{"formula": "AlGe3Ni4Sr2", "sg": "P-4m2, tetragonal", "xc": "r2SCAN", "DOS(E_F) [per eV per atom]": 0.65}
{"formula": "Co3Pt2", "sg": "Fdd2, orthorhombic", "xc": "r2SCAN", "bandgap calculated with spin–orbit coupling (SOC) [eV]": 0.00}
{"formula": "GeP2Ru3Sc3", "sg": "P-62m, hexagonal", "xc": "r2SCAN", "scandium 3d density of states at the Fermi energy per eV per scandium atom": 0.16, "ruthenium 4d density of states at the Fermi energy per eV per ruthenium atom": 0.51, "germanium 4s density of states at the Fermi energy per eV per germanium atom": 0.031, "germanium 4p density of states at the Fermi energy per eV per germanium atom": 0.13, "phosphorus 3p density of states at the Fermi energy per eV per phosphorus atom": 0.063}
{"formula": "AgPd5Ti4", "sg": "P4/mmm, tetragonal", "xc": "r2SCAN", "net magnetization [Bohr magnetons per atom]": 0.00}
{"formula": "C12H14N2O4Zn", "sg": "P-1", "xc": "r2SCAN + SOC", "energy separation of the spin-split valence bands [meV]": 0.00, "α (VB spin splitting) [eV Å]": 0.00, "spin splitting of the conduction band [meV]": 0.00, "linear spin-splitting coefficient of the conduction band [eV Å]": 0.00}
{"formula": "8H-ZnS", "sg": "P63mc", "xc": "GW (G0W0 from r2SCAN)", "calculated band-gap energy [eV]": 3.70, "lab value": "band gap 3.83 eV (8H)"}
{"formula": "Sc6Ru5Sb", "sg": "Immm", "xc": "r2SCAN", "bare conduction-electron plasma energy E_p [eV]": 3.96, "lowest bare plasma energy over all polarisations [eV]": 2.61, "lowest volume plasmon energy E_p [eV]": 12.85, "solar absorptance α_s (opaque) [%]": 44, "VLT (10 nm film) [%]": 30, "width of the hyperbolic region [eV]": 0.00}
{"formula": "GeNi2Sn", "sg": "Pbcm, orthorhombic", "xc": "r2SCAN", "interband contribution to ε_2 at 3 eV": 13, "interband contribution to ε_2 at 5 eV": 9.8}